{"compound": "double perovskite Pb₂MgTeO₆", "space_group": "Fm-3m", "method": "r2SCAN shifted to the HSE06 gap", "absorption threshold for vertical transitions at α = 10 μm⁻¹ [eV]": 5.01, "direct contribution to the absorption coefficient at 589 nm [per μm]": 0.00, "ideal solar cell efficiency for a 0.5 μm thick absorber with direct absorption only [%]": 0.0}
{"compound": "orthorhombic Y₆Zn₅Al", "space_group": "Cmmm", "method": "r2SCAN", "Drude plasma energy ħΩ_p [eV]": 3.27, "rms band velocity at the Fermi level [×10⁵ m/s]": 3.29, "λ × ρ_0 [×10⁻¹⁶ Ω m²]": 17.3, "smallest intraband plasma frequency [eV]": 3.23, "largest principal plasma frequency [eV]": 3.30, "ρλ along the most favorable axis [×10⁻¹⁶ Ω m²]": 17.0}
{"compound": "Cu(H2PO2)2", "space_group": "P21/c", "method": "r2SCAN+rVV10", "stiffness coefficient c44 [GPa]": 25.8, "stiffness coefficient c55 [GPa]": 10.9, "stiffness coefficient c66 [GPa]": 9.4, "stiffness coefficient c15 [GPa]": 1.7, "stiffness coefficient c25 [GPa]": 5.7, "stiffness coefficient c35 [GPa]": -5.8}
{"compound": "orthorhombic Ba₃Ag₃InTe₆", "space_group": "Cmc2₁", "method": "HSE06", "calculated band gap E_g [eV]": 1.33}
{"compound": "orthorhombic YSc₂PtAu₂In₃", "space_group": "Amm2", "method": "r2SCAN", "interband part of Im ε(ω) at a photon energy of 0.5 eV": 16, "interband part of Im ε(ω) at a photon energy of 0.75 eV": 20, "interband part of Im ε(ω) at a photon energy of 1 eV": 32, "interband part of Im ε(ω) at a photon energy of 1.25 eV": 24, "interband part of Im ε(ω) at a photon energy of 1.5 eV": 26, "interband part of Im ε(ω) at a photon energy of 2 eV": 22}
{"compound": "hexagonal Mg₃ZnGa₃Ge₂", "space_group": "P-62m", "method": "r2SCAN", "number of 3d electrons per zinc atom in filled states": 9.9, "centre of gravity of the occupied Zn 3d states with respect to the Fermi energy [eV]": -8.04, "number of 4s electrons per gallium atom in filled states": 1.4, "centre of gravity of the occupied Ga 4s states with respect to the Fermi energy [eV]": -6.46, "number of 4p electrons per gallium atom in filled states": 2.6, "centre of gravity of the occupied Ga 4p states with respect to the Fermi energy [eV]": -4.18}
{"compound": "AgTaS2", "space_group": "P63/mmc", "method": "r2SCAN", "stiffness coefficient c11 [GPa]": 174, "stiffness coefficient c12 [GPa]": 42.6, "stiffness coefficient c13 [GPa]": 58.5, "stiffness coefficient c33 [GPa]": 293, "stiffness coefficient c44 [GPa]": 12.0}
{"compound": "Cu2AsSe2S", "space_group": "Cmc21", "method": "r2SCAN", "unscreened free-carrier plasma energy ħω_p [eV]": 2.35, "smallest principal Drude plasma energy ħω_p [eV]": 1.74, "ħω of the lowest plasmon [eV]": 8.21, "opaque-surface solar absorptance α_sol [%]": 70, "luminous transmittance of a 10 nm thick film [%]": 58, "energy width ΔE of the hyperbolic window [eV]": 0.00}